{"formula": "F-terminated m-HfO₂(-111) (18.3 F nm⁻²)", "case": "ligand transfer F* + AlCl2(CH3) → Cl* + AlFCl(CH3), which hands Cl to a top Hf atom (originally bonded to 5 F and 3 O), 1.31 nm² surface cell", "xc": "HSE06-D3(BJ)//r2SCAN+rVV10", "remark": "not checked against measurements; other bonds change too; the starting site has a lower form; the surface is metastable, as it has a lower form", "ΔEr from the lowest-energy bound state found to the separated products [eV]": 2.16}
{"formula": "the reaction AlI4* → AlI3* + I* on Al/Cu-terminated θ-CuAl2(101)", "xc": "RPBE//rev-vdW-DF2", "remark": "this method puts whole depositions too far uphill", "energy change of the surface reaction, each species adsorbed on its own [eV]": -0.84}
{"formula": "reaction Ni(Me-amd)* → Ni(CH3NC(CH3)NCH2)* + H* on Al-terminated Ni2Al3(10-11)", "case": "Me-amd: N,N'-dimethylacetamidinate", "xc": "rev-vdW-DF2", "remark": "this method puts whole depositions too far uphill", "energy change of the surface reaction, each species adsorbed on its own [eV]": -0.23}
{"formula": "fluorinated alpha-Al₂O₃(0001), 10.2 F/nm²", "case": "ligand transfer F* + AlCl(CH3)2 → CH3* + AlFCl(CH3), which hands CH3 to a top Al atom (originally bonded to 2 O and 2 F; already with 2 CH3 in place of as many F), 1.37 nm² surface cell", "xc": "r2SCAN+rVV10", "remark": "not checked against measurements; other bonds change too; the product has a lower form; the starting surface has a lower form", "energy of the separated products relative to the separated reactants [eV]": 3.28, "energy change on desorption of the gaseous product [eV]": 2.56}
{"formula": "reaction HfH(cyclo[CCHCHCHCH])Cl* → HfHCl* + cyclo[CCHCHCHCH]* on Hf/N-terminated HfN(100)", "xc": "r2SCAN+rVV10//rev-vdW-DF2", "remark": "this method puts whole depositions too far uphill", "energy change of the surface reaction, each species adsorbed on its own [eV]": 1.51}
{"formula": "reaction SiH2Cl2* → SiH2Cl* + Cl* on Si-terminated PtSi(011) (axes b < a < c) precovered with 3.8 CH2CHCH2 per nm²", "case": "surface cell area 1.58 nm²", "xc": "r2SCAN+rVV10//rev-vdW-DF2", "remark": "not checked against measurements", "energy change of the surface reaction, each species adsorbed on its own [eV]": -0.70}
{"formula": "H-terminated InN(000-1) apart from the reaction site", "case": "reaction CH3* + H* → CH4(g) (recombinative desorption) at two neighbouring top atoms (N-CH3 and N-H), three out of four top-layer atoms carry H, 1.30 nm² simulation cell", "xc": "rev-vdW-DF2//r2SCAN+rVV10", "remark": "not checked against measurements", "ΔE to the non-interacting products (reaction energy) [eV]": 3.65}
{"formula": "the reaction Al(CH3)3* → Al(CH3)2* + CH3* on Al/Rh-terminated RhAl(110) precovered with 15.8 Rh per nm²", "case": "1.01 nm² cell", "xc": "RPBE//rev-vdW-DF2", "remark": "this method puts whole depositions too far uphill; a bond is so stretched that an adsorbate may be little more than its pieces; an adsorbed state may be short-lived; it may split as it lands", "energy change of the surface reaction, each species adsorbed on its own [eV]": 0.03}
{"formula": "vitreous GeSe", "case": "reaction Ge-Ge + H2 → Ge-H + H-Ge of one molecule with one Ge-Ge bond, one 2.65 Å bond screened for low saddle-point energy, nearest neighbours 2 Se plus 2 Ge for the attacked Ge and 2 Se plus 2 Ge for the leaving Ge, whose remaining bonds lie 92°, 114° and 116° from this one", "xc": "r2SCAN on r2SCAN+rVV10 geometries", "remark": "the same calculation in r2SCAN+rVV10 missed its lab check on reaction energies; a learned potential made the glass", "ΔE_rxn (vs. free molecule + empty glass, negative = favourable) [eV]": 0.85}
{"formula": "elementary step Si₂H₆* → SiH₃SiH₂* + H* on the Si termination of NbSi₂(10-12) at 6.5 nm⁻² Br precoverage", "case": "surface cell area 1.53 nm²", "xc": "optB88-vdW//rev-vdW-DF2", "remark": "not checked against measurements; the surface itself rearranges; an adsorbed state may be short-lived; the layer rearranges into a higher form than its reference, and a lower one may exist", "energy change of the surface reaction, each species adsorbed on its own [eV]": -0.15}
{"formula": "HCHO* decomposition to CH₂* + O* over Rh(111) in the presence of coadsorbed ethylcyclopentadienyl (EtCp) at 1.9 nm⁻²", "case": "surface cell area 1.57 nm²", "xc": "RPBE//rev-vdW-DF2", "remark": "not checked against measurements", "energy change of the surface reaction, each species adsorbed on its own [eV]": -0.73}
{"formula": "reaction Al(CH3CH(CH2)CH3)(Cp)* → Al(Cp)* + CH3CH(CH2)CH3* on Al/Cu-terminated η2-CuAl(001) (axes b < c < a)", "xc": "rev-vdW-DF2", "remark": "this method puts whole depositions too far uphill", "energy change of the surface reaction, each species adsorbed on its own [eV]": -0.18}
{"formula": "otherwise bare GaAs(110)", "case": "reaction SiH3* → SiH2* + H* (decomposition of an adsorbed fragment; the group's H moves to a surface Ga atom that is two bonds from its site, and its Si atom bonds to a surface As atom that is three or more bonds from its site) at two bonded surface atoms (Ga-SiH3 and As-H), 1.35 nm² surface cell", "xc": "ωB97M-V//r2SCAN+rVV10", "remark": "not checked against measurements", "reaction energy ΔE [eV]": 0.28, "ΔEr (product at best site found) [eV]": 0.15}
{"formula": "TaBr* → Ta* + Br* on Al-terminated Al₃Ta(110) with 2.9 I/nm² precoverage", "case": "surface cell area 1.4 nm²", "xc": "r2SCAN+rVV10//rev-vdW-DF2", "remark": "this method puts whole depositions too far uphill; an adsorbed state may be short-lived", "energy change of the surface reaction, each species adsorbed on its own [eV]": 0.15}
{"formula": "reaction cyclo[CH2CH2CH2CHCH]* → cyclo[CH2CH2CHCHCH]* + H* on Mo/N-terminated β-Mo2N(001)", "xc": "RPBE//rev-vdW-DF2", "remark": "not checked against measurements", "energy change of the surface reaction, each species adsorbed on its own [eV]": -0.09}
{"formula": "CH₃CH₂OH(ads) → CH₂CH₂OH(ads) + H(ads) on Ru(0001) at a CH₂CHCHCH₂ precoverage of 2.0 nm⁻²", "case": "surface cell area 1.02 nm²", "xc": "optB88-vdW//rev-vdW-DF2", "remark": "not checked against measurements", "energy change of the surface reaction, each species adsorbed on its own [eV]": -0.01}
{"formula": "reaction HfCp2* + H* → Hf(Cp)* + CpH* on Si-terminated HfSi(210) (axes b < c < a)", "xc": "rev-vdW-DF2", "remark": "this method puts whole depositions too far uphill", "energy change of the surface reaction, each species adsorbed on its own [eV]": 0.38}
{"formula": "surface reaction Al(C₂H₅)Br* → Al(C₂H₅)* + Br* on aluminum-terminated D023-ZrAl₃(110)", "xc": "rev-vdW-DF2", "remark": "this method puts whole depositions too far uphill", "energy change of the surface reaction, each species adsorbed on its own [eV]": -0.10}
{"formula": "surface decomposition of MoOI* to MoO* + I* on the Si termination of Mo₅Si₃(110)", "xc": "optB88-vdW//rev-vdW-DF2", "remark": "this method puts whole depositions too far uphill", "energy change of the surface reaction, each species adsorbed on its own [eV]": 0.30}
{"formula": "(110) CuCl surface", "case": "ligand transfer Cl* + Hdmae → dmae* + HCl (dmae = 2-dimethylaminoethoxide), which hands dmae to a top Cu atom (originally bonded to 3 Cl), 1.60 nm² surface cell", "xc": "HSE06-D3(BJ)//r2SCAN+rVV10", "remark": "not checked against measurements; the product has a lower form; the whole slab distorted, so it may not be the real surface", "energy of the separated products relative to the separated reactants [eV]": 1.44, "energy change on desorption of the gaseous product [eV]": 0.36}
{"formula": "clean (0001) face of beta-Si₃N₄", "case": "etch step SF4(g) → 3 F (each on 1 Si) + SF (on 1 N), with the surface's Si-N parted, and Si-N and Si-N formed (SF4 breaking its S-F bond), 1.50 nm² surface cell", "xc": "r2SCAN+rVV10", "remark": "not checked against measurements; the surface is metastable, as it has a lower form", "energy change on forming the product from the separated reactants [eV]": -8.43}
{"formula": "reaction Ni(CH2CHCH)* → Ni* + CH2CHCH* on Ni-terminated δ-Ni2Si(100) (axes b < a < c) precovered with 8.6 SiCl per nm²", "case": "surface cell area 1.05 nm²", "xc": "optB88-vdW//rev-vdW-DF2", "remark": "this method puts whole depositions too far uphill; the layer rearranges into a higher form than its reference, and a lower one may exist; the layer rearranges into a lower form than its reference; the surface itself rearranges; the layer has a lower arrangement that the search missed", "energy change of the surface reaction, each species adsorbed on its own [eV]": 1.79}
{"formula": "mono-H-terminated Si(110), one H per top-layer Si", "case": "etch step (*Si)Si(OH)3 + OH(g) → *Si• + Si(OH)4(g) (OH• breaking the last Si-Si back bond; once the site has reacted with 2 H2O), 1.25 nm² surface cell", "xc": "RPBE//r2SCAN+rVV10", "remark": "not checked against measurements", "energy of the separated products relative to the separated reactants [eV]": -5.37}
{"formula": "reaction SiH2Cl2* → SiH2Cl* + Cl* on Si-terminated IrSi(011) (axes b < a < c) precovered with 4.4 PF3 per nm²", "case": "surface cell area 1.57 nm²", "xc": "r2SCAN+rVV10//rev-vdW-DF2", "remark": "not checked against measurements", "energy change of the surface reaction, each species adsorbed on its own [eV]": -1.00}
{"formula": "the reaction ZrCp2Cl2* → ZrCpCl2* + (Cp)* on Si-terminated ZrSi2(021) (axes c < a < b)", "xc": "rev-vdW-DF2", "remark": "this method puts whole depositions too far uphill", "energy change of the surface reaction, each species adsorbed on its own [eV]": -0.93}
{"formula": "dimerized Ge(100)-(2×1) with one terminal Ge-H bond per dimer atom", "case": "etch step (*Ge)GeBr3 → *GeBr + GeBr2(g) (GeBr2 leaving; once the site has reacted with 2 HBr), 1.28 nm² surface cell", "xc": "r2SCAN+rVV10", "remark": "this method missed its lab check on desorption; may include the relief of strain in an etched pit", "reaction energy E_rxn with the separated products as the final state [eV]": 1.09}
{"formula": "4H-SiC(000-1):F (1 ML, one F per top C atom)", "case": "etch step F(g) → F (on its neighbour Si), with the surface's C-Si parted (the first reaction of F• near the C-Si back bond of (*Si)3CF), 0.98 nm² surface cell", "xc": "HSE06-D3(BJ)//r2SCAN+rVV10", "remark": "not checked against measurements; its electronic state is in doubt; on the hexagonally stacked one of this polytype's two terraces", "energy of the product relative to the separated reactants [eV]": -1.47}
{"formula": "the reaction cyclo[C(O)CCH2CHCCCH2CH2]* → cyclo[C(O)CCHCHCCCH2CH2]* + H* on Ir(100)", "xc": "RPBE//rev-vdW-DF2", "remark": "not checked against measurements", "energy change of the surface reaction, each species adsorbed on its own [eV]": -0.06}
{"formula": "Co(0001) with 10.7 F per nm² on its terrace", "case": "etch step *CoF + *F → CoF2(g) (the Co is an adatom, and takes F from the terrace), 0.84 nm² cell", "xc": "rev-vdW-DF2//r2SCAN+rVV10", "remark": "not checked against measurements; the open-shell product is less sure", "reaction energy with the separated products as the final state [eV]": 1.29, "energy change on desorption of the gaseous product [eV]": 1.65, "energy cost of releasing the gaseous product from its lowest adsorbed form found [eV]": 2.04}
{"formula": "hydrogenated a-Si containing 10 atomic percent hydrogen (represented by H₁₂Si₁₀₈)", "case": "reaction Si-H + HBr → Si-Br + H2 of one molecule with one Si-H bond, one 1.5 Å bond taken for a low-energy product, attacked Si (1 H and 3 Si neighbours) and leaving H (1 Si neighbours)", "xc": "PBE0-D3(BJ) on r2SCAN+rVV10 geometries", "remark": "the same calculation in r2SCAN+rVV10 missed its lab check on reaction energies; a learned potential made the glass; some cells of the glass have a lower form", "reaction energy ΔE (from the isolated molecule and bare glass, byproduct released as gas, negative if favorable) [eV]": -1.07}
{"formula": "fluorinated ZnO(10-10) in the wurtzite structure, 11.9×10¹⁴ F/cm²", "case": "ligand transfer F* + Zn(C2H5)2 → C2H5* + ZnF(C2H5), which hands C2H5 to a top Zn atom (originally bonded to 4 F and 1 O), 1.34 nm² surface cell", "xc": "HSE06-D3(BJ)//r2SCAN+rVV10", "remark": "not checked against measurements; other bonds change too; the surface is metastable, as it has a lower form", "ΔEr from the lowest-energy bound state found to the separated products [eV]": 1.51}
{"formula": "surface decomposition of CHCHCCHCH* to CHCHCCHC* + H* on the Al termination of NiAl(100)", "xc": "RPBE//rev-vdW-DF2", "remark": "not checked against measurements", "energy change of the surface reaction, each species adsorbed on its own [eV]": 1.02}